[HISS] beta-trisilicon tetranitride, V_N–C_N pair, at N sites with 3 Si neighbors (average 1.73 Å) and 3 Si neighbors (average 1.74 Å), spin moment 0 μB in the 0 charge state and 1 μB in the -1 charge state (remark: one vibration describes it poorly; such barriers missed their lab check, and real ones can be far lower): Marcus barrier height for electron trapping at the defect with charge 0 = 0.16 eV, Marcus barrier for hole capture in charge state -1 = 1.11 eV
[DFT-r2SCAN] sphalerite-type AlN with Ca and Sn occupying 16.7% and 16.7% of the cation sublattice, respectively, cell and ions relaxed to zero stress, single Al₃₂Ca₈Sn₈N₄₈ SQS cell (remark: not checked against measurements): a-axis lattice constant = 4.603 Å
[HSE06-D3//r2SCAN+rVV10] Si2H6 adsorbed on bare hexagonal La2O3(0001), coverage 0.83 per nm², reacted: split into SiH3 (on O) and SiH3 (on La), 1 Si-Si bond opened (remark: not checked against measurements; other products may be lower): reactive adsorption energy from the gas (negative if exothermic) = -1.35 eV
[PBEsol on HSE06 geometries] ordered Hf₀.₅Zr₀.₅O₂ (Pc, No. 7), V_O–Ta_Hf pair, polar orthorhombic phase, Hf and Zr in alternate (001) planes, charge -2, spin 1/2, on the O site with 1 Hf and 2 Zr at a mean 2.11 Å, about C1 symmetry, nucleus: Ta with 5 O at 2.04 to 2.38 Å and 1 Zr at 2.83 Å, part of the defect and with the most spin (remark: transition-metal guests' couplings missed their lab check; the orbital term is left out, and may be large; the isotropic part lacks core polarization): dipolar hyperfine coupling constant of ¹⁸¹Ta (T in A∥ = a_iso + 2T) = 38.8 MHz
[TASK on r2SCAN geometries] Al:CdSe in the wurtzite (P6₃mc) phase at [Al] = 1.1×10²¹ cm⁻³ (6.25% of the Cd sites), regular array of uncharged dopant atoms, r2SCAN+rVV10-optimized cell of the undoped host, spin-orbit effects omitted (remark: the same calculation in HSE06 missed its lab check; the Fermi level is uncertain): εF − εv = 3.301 eV, increase in the optical gap ΔEg,opt = 1.270 eV
[PW6B95-D3(BJ)//ωB97X-D3(BJ)] gas-phase ligand exchange Ir(acac)3 + BH3 → IrH(acac)2 + BH2OC(CH3)(CHC(CH3)(O)), acac: acetylacetonate (remark: not checked against measurements): enthalpy change at 298 K from the separated reactants to the singlet activated complex of step 1 of 2 = 11.1 kJ/mol
[DFT-r2SCAN] Cu substituting for Al at the coincidence interface of NiAl(110) with Si-terminated 3C-SiC(111), substituting on the most open Al site, one solute atom per 1.16 nm², matched at 10:14 surface cells, rotated by 10.9°, SiC strained by 1.4% and -0.6% (remark: not checked against measurements; an idealized interface, with no sites tried inside the SiC): energy change on moving the solute from a substitutional site in bulk NiAl to the segregation site = -0.25 eV
[LDA + Kubo-Greenwood on PBEsol geometries] Ru₅₄W₃₆N₁₀ in the amorphous state, quenched from the melt, no thermal motion (remark: the same calculation in r2SCAN missed its lab check on glasses; not fully relaxed; a learned potential made the glass): residual electrical resistivity = 125 μΩ-cm
[HSE06-D3(BJ) on r2SCAN+rVV10 geometries] a bilayer of GaSe-type Ga2SSe (S-Ga-Ga-Se from the bottom) on GaS in AbbA BaaB stacking, sites lettered from the bottom, anions in capitals, strained to a common lattice (remark: not checked against measurements): electrostatic potential offset between vacuum plateaus (top minus bottom) = 211.2 mV
[DFT-HSE06] regular Si-Si bond near the SiO₂/Si(001) interface (model 3), 1.6 Å into the Si from interface 1, total charge 0, reaction: Si-Si + H2S → Si-SH + H-Si (remark: one path at one site in one model; an end point may not be fully relaxed; not checked against measurements): energy of the initial state with respect to the neutral site plus free H₂S = 1.03 eV
[r2SCAN+rVV10] a-SiO₂ terminated by OH at an areal density of 4.1 nm⁻², band of the C-H stretch of CH2 bonded to C and N (the 3rd highest in wavenumber of 3 such; one mode per cell) at the reacting site after the step O-H* + SiMe3(NC4H8) → O-SiMe2(NC4H8)* + CH4, 1.5 nm² per periodic cell (remark: one small patch, and a learned potential made the glass; the product may have lower forms): average bond length for the stretching mode = 1.099 Å, Cartesian spring constant between the bonded atoms along the internuclear axis = 28.0 eV/Å²
[PBEsol ΔSCF on r2SCAN+rVV10 geometries] uncovered (110) face of molybdenum, C atom (bonded to H, 2 C and Mg; one of 2 alike) of intact adsorbed MgCp2, coverage = 0.89/nm2 (remark: not checked against measurements; partly dissociated, with a bond stretched by over 18%): core-level C 1s binding-energy shift (relative to C bonded to H, 2 C and Mg in gaseous MgCp2, after adding the adsorbate-free surface's work function) = -0.69 eV